First-principles data

In2MgK2Cs2As4 (Pccm)
functional: DFT-HSE06
calculated least direct gap: 1.47 eV

Sr3CuO6 (P2_1/c)
functional: r²SCAN+U+rVV10
density: 4.82 g/cm³

Zr4ScN (C2/c), spin polarization neglected
functional: DFT-r2SCAN
density: 5.76 g/cm³
cohesive energy: 5.92 eV/atom
states at Fermi level: 0.953 per eV per atom

Ga2Ru5Hf2 (Cmcm)
functional: DFT-r2SCAN
bulk modulus: 222 GPa

Cu3LaS3 (R-3), (2-1-13) face
functional: r²SCAN+rVV10
ionization energy: 4.0 eV

Gd3Lu4ScH8O8 (P1)
functional: DFT-r2SCAN
energy of formation: -2.4 eV/atom

Ti4CuS8 (F-43m)
functional: DFT-r2SCAN
density: 3.48 g/cm³
energy above competing phases: -3 meV/atom
cohesive energy: 4.99 eV/atom
states at Fermi level: 0.44 per eV per atom

Be4ZnSe5 (I-4)
functional: r²SCAN+rVV10
bulk modulus: 78 GPa

Hf3Ba4O9F2 (P4/nmm)
functional: r²SCAN+rVV10
energy of formation: -3.8 eV/atom

Ba3Y2O6 (Cmce)
functional: DFT-PBEsol
density: 5.68 g/cm³
energy above competing phases: 43 meV/atom

LiAl5Sb4Te2 (C2), (102) surface
functional: r²SCAN+rVV10
surface energy: 0.6 J/m2

Ta2TiCsS6 (P6_3/mcm)
functional: DFT-r2SCAN
density: 4.57 g/cm³
energy above competing phases: 62 meV/atom
cohesive energy: 5.31 eV/atom
states at Fermi level: 0.53 per eV per atom

PbAu2K6O2 (Fd-3m)
functional: DFT-HSE06
calculated band gap: 0.2 eV

InZn2AgS4 (Pc)
functional: DFT-HSE06
calculated least direct gap: 2.21 eV
calculated band gap with spin-orbit coupling: 2.20 eV
density: 4.50 g/cm³
energy above competing phases: 10 meV/atom
lab value: Ag0.5In0.5ZnS2 (alloy): optical gap = 1.95 eV (solid solution of ZnS and AgInS2)

ScSiS3 (C2/m)
functional: DFT-r2SCAN
shear modulus: 17 GPa
Young's modulus: 42 GPa

Th3La5Ge6 (P1), (01-2) face
functional: DFT-r2SCAN
surface energy: 1.1 J/m2

MgCu4O5 (I4/m)
functional: DFT-r2SCAN
shear modulus: 63 GPa
Young's modulus: 161 GPa

Hf2LiN3 (Immm), (001) face
functional: DFT-r2SCAN
surface energy: 1.4 J/m2

HgCaTe2 (C2/m)
functional: r²SCAN+rVV10
net moment: 0.0 μB/atom

ZnCd3O4 (R32)
functional: r²SCAN+rVV10
volume: 18 Å³/atom

Sc2Ba3N4 (C2/c)
functional: DFT-HSE06
calculated least direct gap: 2.57 eV
calculated band gap with spin-orbit coupling: 2.48 eV

RhAlF6 (R32)
functional: DFT-r2SCAN
volume: 11 Å³/atom

TiNb10VB24 (P-6m2), compare: mixture
functional: DFT-PBEsol
volume in PBEsol: 8.93 Å³ per atom
formation energy in PBEsol: -0.813 eV per atom
largest moment on an atom in PBEsol: 0.00 μB

Ag2GeO3 (P2_12_12_1)
functional: DFT-r2SCAN
density: 6.50 g/cm³
energy above competing phases: 15 meV/atom
cohesive energy: 4.00 eV/atom